the aqueous conversion of [Ce(NO2)(H2O)7]²⁺ (distorted capped square antiprismatic, doublet, ligand bound by 2 O) to [Ce(NO2)(H2O)8]²⁺ (tricapped trigonal prismatic, doublet, ligand bound by 1 N), balanced by liquid water; ligand, in any protonation state: nitrite / PBE0-D3(BJ)/SMD//B3LYP-D4 with no outer waters (remark: not checked against measurements) / standard Gibbs energy change at 25 °C: 20.3 kJ/mol
N2H4* + I* → NH2NH* + HI* on Mo(110) (5.3 I/nm² precoverage), 1.12 nm² cell / harmonic transition-state theory on r2SCAN+rVV10//rev-vdW-DF2 (remark: the same calculation in rev-vdW-DF2 missed its lab check on clean surfaces' barriers; the layer rearranges into a higher form than its reference, and a lower one may exist; the barrier may be too high, as the path starts above the reactants' lowest state) / log10 of the forward rate constant in s⁻¹ (200 °C, per site at unit coverages): -5.0 / log10 of the forward rate constant in s⁻¹ (300 °C, per site at unit coverages): -1.8 / log10 of the forward rate constant in s⁻¹ (400 °C, per site at unit coverages): 0.5
HfF4(100) plus one HfF4 unit, reaction Hf* + 4 F* + Ga(NMe2)3(g) → HfF3(NMe2)(g) + GaF(NMe2)2(g) at the added Hf atom (originally bonded to 6 F), 1.52 nm² cell / ωB97M-V//r2SCAN+rVV10 (remark: r2SCAN+rVV10 missed its lab check on which materials etch) / overall reaction energy per atom removed: 2.56 eV
amorphous indium-gallium oxide (1:2 In:Ga), O atom (bonded to 2 In and 2 Ga; 3.52 Å from the defect) at an O vacancy holding one H (charge -1; as H on metal; the missing O was bonded to 1 In and 2 Ga; nearest metals Ga at 1.7 Å, Ga at 1.9 Å, In at 2.2 Å, In at 3.2 Å and Ga at 3.5 Å) / r2SCAN (remark: such values missed their lab check; a learned potential made the glass; the structure isn't a minimum in HSE06; metals trap two of the electrons, and in HSE06 such forms are almost never as stable as charge +1; the sign means little, as η is near 1) / quadrupole coupling C_Q of ¹⁷O: -2.98 MHz / field-gradient asymmetry η: 0.91
polar orthorhombic Hf0.5Zr0.5O2 with Ti substituting for 12.5% of the cations, (001) film at 0% biaxial strain, one quasi-random Hf14Zr14Ti4O64 cell, lowest unconstrained path found for polarization reversal in 32 formula units / r2SCAN (remark: not checked against measurements) / switching barrier: 26.1 meV per formula unit
hydrogen atom on Ru/Si-terminated RuSi(110) with the CsCl structure, precovered with Cl at 7.2 per nm², 0.97 nm² cell / rev-vdW-DF2 / shortest bond from adsorbate H to surface Ru: 1.67 Å / shortest bond from adsorbate H to surface Si: 1.87 Å
tungsten substituting for aluminum at the Σ7 (321)[-111] symmetric tilt grain boundary in CsCl-type RuAl, substituting for Al 2.9 Å from the boundary plane, one solute atom per 1.00 nm² / r2SCAN (remark: not checked against measurements) / segregation energy from a substitutional site in bulk RuAl (negative if bound): 0.19 eV
Si-Si bond cleavage in SiH(SiH3)2-SiH3 (a cluster model of silicon) by HF2⁻ in aqueous solution, 2 further explicit waters, etchant at 1 mol/L, associative path / PBE0-D3(BJ)/SMD//B3LYP-D4 (remark: this method missed its lab check; the change with temperature is unreliable) / log10 of the Eyring rate per bond in s⁻¹ (80 °C, 1 mol/L of etchant): -5.0
zinc-blende SiGe (F-43m), interstitial vanadium (V, which isn't a vacancy), an ordered alloy, charge 0, spin 1/2, about C3v symmetry, nucleus: Si with 4 Ge at 2.39 to 2.48 Å and 1 V at 2.43 Å, 2.43 Å from the atom with the most spin, mean of 3 alike / HSE06 (remark: the ground state is unsure) / net spin on the atom (in its Voronoi cell): -0.012 electrons / net s spin on the atom (in its PAW sphere): -0.008 electrons / net p spin on the atom (in its PAW sphere): -0.011 electrons / net d spin on the atom (in its PAW sphere): 0.003 electrons
SnSSe-over-PtSe2 heterostructure (Se-Sn-S upward) with a top-layer displacement of 1/6 along the long cell diagonal relative to AbC CaB stacking, sites lettered from the bottom, anions in capitals, strained to a common lattice, AbC AbC is at 1/3 / r2SCAN+rVV10 (remark: not checked against measurements) / energy relative to AbC AbC stacking: 53.20 meV per unit cell / interlayer spacing between the facing atomic planes: 3.523 Å / electrostatic potential step (vacuum above minus below): -223.3 mV
pristine Ni(111), ordered monolayer of the thiol C6HF5S (R-SH → RS* + ½ H2, R = pentafluorophenyl), 3.85 molecules per nm², 2 per cell / r2SCAN+rVV10 on rev-vdW-DF2 geometries (remark: not checked against measurements; uncertain by about 0.2 μB) / change in the ferromagnetic slab's spin moment on coating: -0.6 μB per molecule
AlN (wurtzite), Mg content 8.33% and Si content 8.33% of cation sites, (0001) film at +3% biaxial strain, one quasi-random Al40Mg4Si4N48 cell, uniform polarization reversal through the layered hexagonal structure / LDA (remark: the same calculation in r2SCAN+rVV10 missed its lab check; real films switch at far lower fields) / intrinsic coercive field from the path's steepest slope (forward): 21.2 MV/cm / intrinsic coercive field from the path's steepest slope (backward): 21.1 MV/cm
amorphous indium-gallium oxide (2:1 In:Ga), O atom (neighbours In at 2.07 Å (which has 6 O), In at 2.09 Å (6 O), In at 2.13 Å (6 O)), defect-free, quenched sample 7, 1 eV broadening, energy scale calibrated to ZnO's measured peak / LAK with a full core hole on r2SCAN geometries (remark: such values missed their lab check; a learned potential made the glass) / onset of the O K-edge absorption (where the cross-section reaches 0.25 Mb): 531.51 eV / centroid of the O K-edge absorption (over 528 to 548 eV): 538.56 eV / peak energy of the O K-edge absorption (1st of 2 peaks): 533.3 eV / peak energy of the O K-edge absorption (2nd of 2 peaks): 545.9 eV
clean (0001) surface of β-Si3N4, Si atom (in C8H19N2Si; bonded to H and 2 N, and to N of the surface) of reacted SiH2(NHtBu)2 (split into C8H19N2Si (on N and Si), H (on Si) and 2 × H (on N)), coverage 0.67 per nm² / PBEsol ΔSCF on r2SCAN+rVV10 geometries (remark: not checked against measurements; the surface is metastable, as it has a lower form; other products may be lower) / core-level Si 2p3/2 binding-energy shift (relative to Si bonded to 2 H and 2 N in gaseous SiH2(NHtBu)2): 0.83 eV
reaction Al(CH3)3Cl* + ZrCl3* → Al(CH3)2Cl* + Zr(CH3)Cl3* on D0₂₃-structured ZrAl3(110) with Al termination / r2SCAN+rVV10//rev-vdW-DF2 (remark: the same calculation in rev-vdW-DF2 missed its lab check; the path's real top is probably higher; only an estimate, as no saddle converged) / activation barrier from the separately adsorbed reactants: 0.11 eV
homogeneous gas reaction Al(C2H5)3 + F → Al(CH3CH)(C2H5)2 + HF (abstraction by F) / ωB97X-D3(BJ) / reaction entropy at 298 K and 1 bar: 25.1 J/(mol K) / zero-point contribution to the reaction enthalpy: -8.4 kJ/mol
4H-carborundum (P63mc), substitutional Mg on the Si site complexed with an interstitial F atom, on the quasi-cubic site of Si, net spin 1 μB at charge 0 and 0 μB at charge -1 / HISS (remark: such values missed their lab check) / emission width at 0 K (electron capture at charge 0): 0.36 eV / emission width at 0 K (hole capture at charge -1): 0.34 eV
Hf (hafnium metal) (P63/mmc), vacancy-assisted Sn migration, on Hf's site, paired with a vacancy of Hf / RPBE on r2SCAN geometries (remark: the same calculation in r2SCAN missed its lab check on differences between solutes) / activation energy of diffusion with equilibrium vacancies: 3.05 eV / activation energy of diffusion at a fixed vacancy concentration: 0.81 eV
O_i near the o-Hf0.5Zr0.5O2(100)/a-SiO2 interface, 1.2 Å into the amorphous SiO2 from interface 1, bonded to 1 O + 1 Si at charge +2, bonded to 1 Hf + 1 Si at charge -2 / TASK (remark: one site in one model; shallow levels aren't counted; includes a wider rearrangement of the stack; the defect moves or rebonds away from this site; its depth differs with its charge) / stable charge with the Fermi level at the VBM of orthorhombic Hf0.5Zr0.5O2: 1 e / stable charge with the Fermi level at the CBM of orthorhombic Hf0.5Zr0.5O2: -2 e
In-Ga-Zn oxide (amorphous, 5:1:6 metal atomic ratio), Zn atom (bonded to 4 O; 2.59 Å from the defect) at an O vacancy with one H 3.7 Å away (charge -1; as H on metal; the missing O was bonded to 2 In and 2 Zn; the metals nearest to the vacant site are Zn at 1.8 Å, In at 2.0 Å, Zn at 2.3 Å, In at 2.7 Å and In at 3.4 Å) / HSE06 on r2SCAN geometries (remark: such values missed their lab check; a learned potential made the glass; it may ionize in a larger cell; metals trap two of the electrons, and in HSE06 such forms are almost never as stable as charge +1) / quadrupole coupling C_Q of ⁶⁷Zn: 21.4 MHz
Si–N bond cleavage by aqueous HF2⁻ in the silicon nitride cluster model Si(NHSiH3)(OH)2-NHSiH3, 3 further explicit waters, etchant at 1 mol/L, associative path / r2SCAN-D4/SMD//B3LYP-D4 (remark: this method missed its lab check; ωB97M-V's Si-N barriers are far below those from measured etch rates) / log10 of the Eyring rate per bond in s⁻¹ (25 °C, 1 mol/L of etchant): 4.8
polar o-Hf0.5Zr0.5O2 co-doped with cation-site Al (6.25%) and anion-site H (3.12%), stress-free, one quasi-random Hf15Zr15Al2O62H2 cell / PBEsol (remark: not checked against measurements) / mean optical permittivity: 5.26
monoclinic zirconium oxide (P21/c), substitutional Ag on the Zr site, charge +2, spin 1/2, about C1 symmetry, nucleus: O with 1 Ag at 2.02 Å and 2 Zr at 2.18 to 2.26 Å, 2.63 Å from the atom with the most spin / HSE06 (remark: a lower, rearranged state exists) / principal ¹⁷O hyperfine value (smallest in size): -0.70 MHz / principal ¹⁷O hyperfine value (middle in size): 1.44 MHz / principal ¹⁷O hyperfine value (largest in size): -23.9 MHz / core-polarization part of the isotropic ¹⁷O hyperfine coupling: 7.04 MHz
gaseous Ni(NH3), name: amminenickel / ωB97M-V//ωB97X-D3(BJ) (remark: a ground state's spin is unsure; spin-contaminated) / Ni 4s share of the orbital emptied by vertical ionization: 84 % / Ni 3d share of the orbital emptied by vertical ionization: 5 % / share of the orbital emptied by vertical ionization that lies outside the free atoms' occupied shells: 5 % / root-mean-square radius of the orbital emptied by vertical ionization: 2.0 Å
Ti36Si54C10 (amorphous), melt-quenched, atoms at rest / LDA + Kubo-Greenwood on PBEsol geometries (remark: the same calculation in r2SCAN missed its lab check on glasses; glasses richer in Si come out far too low; some light atoms bonded to each other; a learned potential made the glass) / residual resistivity: 182 μΩ cm
Mo2C (molybdenum hemicarbide) (Pbcn), B trapped at a vacancy of C, B next to 6 Mo, including the vacancy's formation, B taken from α-rhombohedral B, removed C referred to the pure element / r2SCAN+rVV10 on rescaled r2SCAN geometries (remark: not checked against measurements) / solution energy (without zero-point energy): -0.02 eV
BPSG with an atomic ratio B:P:Si = 3:2:14 (modeled as Si28B6P4O75), reaction Si-O + HBr → Si-Br + H-O of one molecule with one Si-O bond, at one 1.62 Å bond picked for a low transition state, with the attacked Si bonded to 4 O, and the leaving O to 2 Si at an angle of 137° to the bond / r2SCAN+rVV10 (remark: this method missed its lab check on reaction energies; the glass is a bond-switching model) / reaction energy (from the free gas and the empty glass, negative if favourable): 0.69 eV
(001) surface of monoclinic HfO2, bare and reconstructed, recoil ejection of O from the surface, kick along the outward normal to the O atom, which has 3 O-Hf bonds to the surface and lies 1.59 Å below the highest atom, 1.06 nm² cell at 0 K / RPBE on r2SCAN geometries (remark: not checked against measurements) / frozen-atom removal energy (to take neutral O far away with every atom frozen): 9.08 eV
Y replacing Hf in the TiN(001)/m-HfO2(010)/TiN(001) stack with 3.7 additional O per square nanometre, 2.8 Å from the electrode's outer plane at interface 1, at a site bonded to 6 O, 9.4×10¹³ per cm² / LAK (remark: one site in one model) / number of Bader electrons that the electrode gains from the defect: -0.29 / Bader charge of the Y atom: 2.27 e
polar Pca2₁ HfO2 with cation-site fractions of 3.12% Ca and 6.25% Ta, stress-free, one quasi-random Hf29Ta2CaO64 cell, single domain, axis 1 the long one and 3 along the polarization as counted from fluorite / r2SCAN+rVV10 (remark: not checked against measurements) / piezoelectric constant e33: -1.37 C/m² / piezoelectric constant e31: -1.64 C/m² / piezoelectric constant e32: -1.44 C/m² / piezoelectric constant e15: -0.22 C/m² / piezoelectric constant e24: 0.67 C/m²
In_Hf defect near the interface between amorphous HfO2 and the amorphous In2O3 beneath it, 2.2 Å into the amorphous HfO2 from interface 1, at a site bonded to 6 O, Fermi level at the VBM of amorphous In2O3, against tetragonal In and hcp Hf / HSE06 (remark: one site in one model; a hybrid's energy for a metal is a doubtful reference; not checked against measurements) / formation energy (charge +1): 5.52 eV / formation energy (charge 0): 7.42 eV / formation energy (charge -1): 8.50 eV
amorphous indium-zinc oxide (1:1 In:Zn), In atom (bonded to 6 O at 2.12 to 2.42 Å), defect-free, quenched sample 5 / LAK on r2SCAN geometries (remark: such values missed their lab check, which had only other elements; a learned potential made the glass) / quadrupole coupling C_Q of ¹¹⁵In: -58 MHz